Calculated properties

r²SCAN+rVV10 gives a T-phase (P42/nmc) Hf₀.₅Zr₀.₅O₂ (100) film with 8 layers of metal ions and vacuum on both sides (orientation given for a 3.6 Å × 3.6 Å × 5.2 Å cell, alternating hafnium and zirconium planes, 2×1 lateral cell, bare surfaces) (remark: not checked against measurements; it may have no barrier to the lower form; only metastable) an eff. coordination no., cation layer 1 from the higher-vacuum-level side of 4.3, an eff. coordination no., cation layer 2 from the higher-vacuum-level side of 6.4, an eff. coordination no., cation layer 3 from the higher-vacuum-level side of 6.5, an eff. coordination no., cation layer 4 from the higher-vacuum-level side of 6.5, an eff. coordination no., cation layer 5 from the higher-vacuum-level side of 6.5 and an eff. coordination no., cation layer 6 from the higher-vacuum-level side of 6.9.
r²SCAN+rVV10 predicts that a free-standing (110) slab of monoclinic (P21/c) HfO₂ with 8 cation layers (O → NH substitution, 3 per 38 Å² on each side) (remark: not checked against measurements) has an ECN of cation layer 1 from each surface, averaged over the two sides of 5.3, an ECN of cation layer 2 from each surface, averaged over the two sides of 6.4, an ECN of cation layer 3 from each surface, averaged over the two sides of 6.8 and an ECN of cation layer 4 from each surface, averaged over the two sides of 6.7.
r²SCAN+rVV10 predicts that a T-phase (P42/nmc) ZrO₂ (110) film with 6 layers of metal ions and vacuum on both sides ((a, b, c) = (3.6, 3.6, 5.2) Å for indexing, 2:1 Cl-for-O exchange on both faces, 1 O replaced per face per 26 Å² cell) (remark: not checked against measurements; it may have no barrier to the lower form; only metastable) has an eff. coordination no., cation layer 1 from the higher-vacuum-level side of 6.2, an eff. coordination no., cation layer 2 from the higher-vacuum-level side of 6.8, an eff. coordination no., cation layer 3 from the higher-vacuum-level side of 6.6, an eff. coordination no., cation layer 4 from the higher-vacuum-level side of 6.6, an eff. coordination no., cation layer 5 from the higher-vacuum-level side of 6.5 and an eff. coordination no., cation layer 6 from the higher-vacuum-level side of 6.3.